Calculated properties

According to r2SCAN, an O atom (bonded to 4 In; 2.87 Å from the defect) at an O vacancy (charge +2; the missing O was bonded to 3 In; nearest metals In at 2.3 Å, In at 2.7 Å, In at 2.8 Å, Zn at 2.9 Å and Zn at 3.0 Å) in amorphous oxide of In and Zn in the atomic ratio 2:1 (remark: such values missed their lab check; a learned potential made the glass; includes a lasting rearrangement of the glass) has a ¹⁷O C_Q of -3.86 MHz and an EFG asymmetry parameter η of 0.33.
At the HSE06 on r2SCAN geometries level, an O atom (bonded to 2 In and 2 Zn; 2.92 Å from the defect) at interstitial H (charge -1; as H on metal; nearest metals In at 1.8 Å, In at 1.9 Å, Zn at 2.8 Å, Ga at 2.9 Å and Zn at 3.2 Å) in amorphous In-Ga-Zn oxide (In:Ga:Zn = 5:1:3) (remark: such values missed their lab check; a learned potential made the glass; usually not the lowest form at this charge; the sign means little, as η is near 1) shows a ¹⁷O C_Q of -2.52 MHz.
According to LAK on r2SCAN geometries, an O atom (bonded to 2 In and 2 Zn; 3.27 Å from the defect) at an O vacancy holding two H (charge +2; as one H on metal and a hydroxyl; the missing O was bonded to 1 Ga and 3 Zn; nearest metals Zn at 1.9 Å, Zn at 2.0 Å, Zn at 2.3 Å, Ga at 3.1 Å and Zn at 3.4 Å) in non-crystalline In–Ga–Zn oxide with [In]:[Ga]:[Zn] = 2:1:3 (remark: such values missed their lab check; a learned potential made the glass) has a ¹⁷O C_Q of 1.42 MHz.
According to LAK on r2SCAN geometries, an O atom (neighbours Zn at 1.88 Å (which has 4 O), Zn at 2.02 Å (4 O), Zn at 2.03 Å (4 O), In at 2.31 Å (4 O); 2.54 Å from the defect) at an O vacancy holding one H (charge -1; as H on metal; the missing O was bonded to 2 In, 1 Ga and 1 Zn; nearest metals In at 1.8 Å, Zn at 1.9 Å, Ga at 2.3 Å, In at 2.6 Å and Zn at 3.0 Å) in amorphous InGaZnO4 (remark: such values missed their lab check; a learned potential made the glass; it may ionize in a larger cell; metals trap two of the electrons, and in HSE06 such forms are almost never as stable as charge +1) has a ¹⁷O C_Q of 2.81 MHz and an EFG asymmetry parameter η of 0.84.
According to r2SCAN with semicore states, an O atom (bonded to 1 In, 1 Ga and 1 Zn at 1.83 to 2.06 Å) in non-crystalline In–Ga–Zn oxide with [In]:[Ga]:[Zn] = 1:3:6 (defect-free, melt-quenched sample 8) (remark: such values missed their lab check; a learned potential made the glass) has a ¹⁷O C_Q of 4.36 MHz.
According to r2SCAN with semicore states, an O atom (bonded to 1 In and 3 Zn at 1.94 to 2.24 Å) in amorphous oxide of In and Zn in the atomic ratio 1:2 (defect-free, melt-quenched sample 5) (remark: such values missed their lab check; a learned potential made the glass) has a ¹⁷O C_Q of -1.49 MHz.
According to LAK on r2SCAN geometries, an O atom (bonded to 1 In and 2 Ga at 1.80 to 2.14 Å) in amorphous oxide of In and Ga in the atomic ratio 1:2 (defect-free, melt-quenched sample 7) (remark: such values missed their lab check; a learned potential made the glass) has a ¹⁷O C_Q of 4.03 MHz.
According to r2SCAN with semicore states, an O atom (bonded to 1 Ga and 2 Zn at 1.81 to 1.93 Å) in amorphous Ga-Zn oxide (Ga:Zn = 1:2) (defect-free, quenched sample 5) (remark: such values missed their lab check; a learned potential made the glass) has a ¹⁷O C_Q of 4.12 MHz.
According to LAK on r2SCAN geometries, an O atom (bonded to 2 Ga and 1 Zn; 3.56 Å from the defect) at an O vacancy holding one H (charge +1; as H on metal; the missing O was bonded to 1 In and 2 Ga; nearest metals Ga at 1.8 Å, Ga at 2.2 Å, In at 3.3 Å, In at 3.4 Å and Ga at 3.5 Å) in non-crystalline In–Ga–Zn oxide with [In]:[Ga]:[Zn] = 1:2:1 (remark: such values missed their lab check; a learned potential made the glass) has a ¹⁷O C_Q of 4.81 MHz.
At the r2SCAN level, an O atom (bonded to 4 In; 2.60 Å from the defect) at an O vacancy with one H 2.8 Å away (charge -1; as H on metal; the missing O was bonded to 3 In; the metals nearest to the vacant site are In at 1.5 Å, In at 1.9 Å, In at 2.3 Å, In at 2.8 Å and In at 3.4 Å) in amorphous oxide of In and Zn in the atomic ratio 5:1 (remark: such values missed their lab check; a learned potential made the glass; metals trap two of the electrons, and in HSE06 such forms are almost never as stable as charge +1) shows a ¹⁷O C_Q of 2.56 MHz and an EFG asymmetry parameter η of 0.52.
At the r2SCAN level, an O atom (bonded to 2 Ga and 2 Zn; 2.77 Å from the defect) at interstitial H (charge +1; as a hydroxyl; nearest metals Zn at 2.3 Å, Ga at 2.4 Å, Ga at 2.9 Å, Zn at 3.0 Å and Ga at 3.1 Å) in amorphous Ga-Zn oxide (Ga:Zn = 2:1) (remark: such values missed their lab check; a learned potential made the glass; includes a lasting rearrangement of the glass) shows a ¹⁷O C_Q of 2.36 MHz and an EFG asymmetry parameter η of 0.39.
According to LAK on r2SCAN geometries, an O atom (bonded to 4 In; 2.71 Å from the defect) at two interstitial H from a split H2 (charge 0; as one H on metal and a hydroxyl; the metals nearest to either H are In at 1.8 Å, In at 2.6 Å, In at 2.6 Å, In at 2.6 Å and In at 2.7 Å) in non-crystalline In–Ga–Zn oxide with [In]:[Ga]:[Zn] = 4:1:1 (remark: such values missed their lab check; a learned potential made the glass) has a ¹⁷O C_Q of 1.57 MHz.